{"formula": "α-aluminium oxide", "sg": "R-3c", "case": "Te incorporated on the O sublattice, N↑ − N↓ equivalent to 0 μB at q = 0 and 1 μB at q = -1", "xc": "DFT-r2SCAN", "remark": "one charge is never the lowest (negative U); one vibration describes it poorly; one charge would lose its carrier to a band; such values missed their lab check", "Huang Rhys factor (charge 0, from the geometry of charge -1)": 86, "effective phonon energy (charge 0, along the 0/-1 configuration coordinate) [meV]": 27, "effective phonon energy (charge -1, along the 0/-1 configuration coordinate) [meV]": 30, "emission width at 0 K (hole capture at charge -1) [eV]": 0.66}
{"formula": "amorphous In-Ga-Zn oxide (In:Ga:Zn = 1:3:2)", "case": "O atom (bonded to 2 Ga and 1 Zn; 2.62 Å from the defect) at an O vacancy with one H 3.9 Å away (charge -1; as H on metal; the missing O was bonded to 2 Ga and 1 Zn; the metals nearest to the vacant site are Zn at 1.2 Å, Ga at 1.8 Å, Ga at 2.2 Å, Zn at 3.1 Å and Zn at 3.6 Å)", "xc": "DFT-r2SCAN", "remark": "not checked against measurements; a learned potential made the glass; metals trap two of the electrons, and in HSE06 such forms are almost never as stable as charge +1; includes a lasting rearrangement of the glass; without the cell's charged background, about 0.2 eV higher per unit of positive charge; with the core hole its sign may differ", "initial-state O 1s binding-energy shift (relative to its element's mean in the defect-free film) [eV]": -0.06, "initial-state O 1s binding-energy shift (relative to the same atom without the defect) [eV]": 0.17}
{"formula": "stepped Mo(110) surface with a single In adatom at a close-packed step", "xc": "DFT-PBEsol", "energy at the step's foot relative to the terrace [eV]": -0.757}
{"formula": "a-SnO₂ with interstitial H", "case": "156-atom cell, configuration 3", "xc": "r2SCAN + transition-state theory", "remark": "a learned potential made the glass; the activation energy is too high, to judge by measurements on In-Ga-Zn oxides", "log10 of the defect's diffusivity in cm²/s (charge +1, at 100 °C)": -17.8, "log10 of the defect's diffusivity in cm²/s (charge +1, at 200 °C)": -14.6, "log10 of the defect's diffusivity in cm²/s (charge +1, at 300 °C)": -12.5, "log10 of the defect's diffusivity in cm²/s (charge +1, at 400 °C)": -11.1}